* PuDy3Na4S8 (R-3m, #166): r2SCAN meta-GGA formation enthalpy -2.09 eV atom⁻¹
* MgRhGa (P-6m2): r2SCAN meta-GGA formation enthalpy -0.55 eV atom⁻¹
* Au12Ag3Pt (P4/mmm, #123): r2SCAN meta-GGA formation enthalpy -0.04 eV atom⁻¹
* Rh6LaGe3Si (P-6m2, #187): r2SCAN meta-GGA formation enthalpy -0.87 eV atom⁻¹
* CrSr2O3Br (P4/nmm, #129): r²SCAN+U+rVV10 formation enthalpy -2.76 eV atom⁻¹
* Nb3LiCl8 (Cmce, #64): r2SCAN meta-GGA formation enthalpy -1.63 eV atom⁻¹
* NiCeTlF6 (P-31c, #163): r²SCAN+U formation enthalpy -3.06 eV atom⁻¹
* GaPtRhFe (I-4m2, #119): r2SCAN meta-GGA formation enthalpy -0.53 eV atom⁻¹
* ordered LaIn0.25Ga0.75 (R-3m, #166): r2SCAN meta-GGA formation enthalpy -0.62 eV atom⁻¹
* ordered Y3SiSe1.5S0.5 (C2/m, #12): r2SCAN meta-GGA formation enthalpy -1.77 eV atom⁻¹
* Zn2Ni8As (Immm, #71): r2SCAN meta-GGA formation enthalpy -0.07 eV atom⁻¹
* Rh10BP4 (R-3m, #166): r2SCAN meta-GGA formation enthalpy -0.70 eV atom⁻¹
* Hf4RhGa (I422): r2SCAN meta-GGA formation enthalpy -0.51 eV atom⁻¹
* Hf2YP3 (Immm, #71): r2SCAN meta-GGA formation enthalpy -1.52 eV atom⁻¹
* SiO2 (I-42d): r2SCAN meta-GGA formation enthalpy -3.02 eV atom⁻¹ [experiment: SiO2 (low quartz (α-quartz), P3121): formation enthalpy = -910.9 kJ/mol, or -3.147 eV/atom (298 K)]
* Pd6TiSb (P4/mmm, #123): r2SCAN meta-GGA formation enthalpy -0.50 eV atom⁻¹
* Cu4ZrMg3 (R-3m, #166): r2SCAN meta-GGA formation enthalpy -0.08 eV atom⁻¹
* Ba2CaNpO6 (P21/c): r²SCAN+U formation enthalpy -3.30 eV atom⁻¹ [experiment: Ba2CaNpO6 (phase not stated): formation enthalpy = -3159.3 kJ/mol (298.15 K)]
* AcScMgGe2 (I-4m2): r2SCAN meta-GGA formation enthalpy -0.77 eV atom⁻¹
* InRh4As3 (Imm2, #44): r2SCAN meta-GGA formation enthalpy -0.55 eV atom⁻¹
* C10H6Br2O2 (P2_1/c, #14): r²SCAN+rVV10 formation enthalpy -0.13 eV atom⁻¹
* PuFeRbS3 (P2_1/m, #11): r²SCAN+rVV10 formation enthalpy -1.47 eV atom⁻¹
* Al4Fe5 (I4/mmm, #139): r2SCAN meta-GGA formation enthalpy -0.17 eV atom⁻¹
* Ru5CoSc6 (Immm, #71): r2SCAN meta-GGA formation enthalpy -0.52 eV atom⁻¹
* HfCaO3 (I4/mcm, #140): r2SCAN meta-GGA formation enthalpy -3.59 eV atom⁻¹ [experiment: HfCaO3 (Pnma): formation enthalpy = -433 kcal/mol (298 K)]
* LiCmCu2P2 (P-3m1, #164): r2SCAN meta-GGA formation enthalpy -0.86 eV atom⁻¹
* Ir2RuW3 (P4/mmm, #123): r2SCAN meta-GGA formation enthalpy -0.17 eV atom⁻¹
* BeLi2H4 (I-42m, #121): r2SCAN meta-GGA formation enthalpy -0.35 eV atom⁻¹
* C4H14N2O6S2Zn (C2/c, #15): r²SCAN+rVV10 formation enthalpy -0.65 eV atom⁻¹
* Cs2TlHCl6 (I4mm): r²SCAN+rVV10 formation enthalpy -1.51 eV atom⁻¹
* Ac3YRb4S8 (R-3m, #166): r²SCAN+rVV10 formation enthalpy -2.17 eV atom⁻¹
* PdIr4La8 (C2/m, #12): r2SCAN meta-GGA formation enthalpy -0.72 eV atom⁻¹